r2SCAN+rVV10 run on 4H-SiC(000-1), with one H on each top C atom, after adsorbing 6.1 HF per nm², 0.98 nm² cell (remark: a rebuilt layer, which a real surface needn't reach; on the hexagonally stacked one of this polytype's two terraces) finished: q_H from Bader charge analysis, averaged over added H with 1 C in the first coordination shell = -0.01 e, mean H-C bond distance for added H coordinated to 1 C = 1.084 Å
r2SCAN+rVV10 run on bare TiO₂-terminated tetragonal SrTiO₃(001) after adsorption of 0.8 HCl per nm², 1.21 nm² supercell finished: q_H from Bader charge analysis, averaged over added H with 1 O in the first coordination shell = 0.59 e, mean H-O bond distance for added H coordinated to 1 O = 0.969 Å
r2SCAN+rVV10 run on GaN(0001) with 75% of the surface Ga atoms terminated by NH₂ and 25% by NH₃, after replacement of 1.0 NH₂/nm² with Cl, 1.05 nm² supercell (remark: the polar slab has an unscreened field) finished: q_Cl from Bader charge analysis, averaged over added Cl with 1 Ga in the first coordination shell = -0.68 e, mean Cl-Ga bond distance for added Cl coordinated to 1 Ga = 2.306 Å
r2SCAN+rVV10 run on initially clean rutile SnO₂(110) with 7.0 adsorbed HBr molecules per nm², 1.29 nm² supercell (remark: a rebuilt layer, which a real surface needn't reach; sensitive to the slab's thickness) finished: q_H from Bader charge analysis, averaged over added H with 1 O in the first coordination shell = 0.60 e, mean H-O bond distance for added H coordinated to 1 O = 1.030 Å
r2SCAN+rVV10 run on germanium (100)-(2×1) with a single hydrogen on each dimer atom, after adsorbing 4.7 HCl per square nanometre, 1.28 nm² supercell (remark: a rebuilt layer, which a real surface needn't reach) finished: q_H from Bader charge analysis, averaged over added H with 1 Ge in the first coordination shell = -0.30 e, mean H-Ge bond distance for added H coordinated to 1 Ge = 1.524 Å
r2SCAN+rVV10 run on rearranged bare monoclinic ZrO₂(001) after adsorption of 0.9 HCl/nm², 1.07 nm² supercell finished: q_Cl from Bader charge analysis, averaged over added Cl with 2 Zr in the first coordination shell = -0.73 e, mean Cl-Zr bond distance for added Cl coordinated to 2 Zr = 2.668 Å
r2SCAN+rVV10 run on rhodium (100) surface, bare before adsorption, with 10.5 × 10¹⁴ N atoms/cm² adsorbed, 1.15 nm² supercell (remark: a rebuilt layer, which a real surface needn't reach; its electronic state is in doubt; r2SCAN+rVV10's magnetism here may be an artefact) finished: q_N from Bader charge analysis, averaged over added N with 3 Rh in the first coordination shell = -0.71 e, mean N-Rh bond distance for added N coordinated to 3 Rh = 1.884 Å
r2SCAN+rVV10 run on diamond(100)-(2×1), with one H on each dimer atom, after adsorbing 1.0 O per nm², 1.01 nm² supercell (remark: a rebuilt layer, which a real surface needn't reach) finished: q_O from Bader charge analysis, averaged over added O with 2 C in the first coordination shell = -1.11 e, mean O-C bond distance for added O coordinated to 2 C = 1.421 Å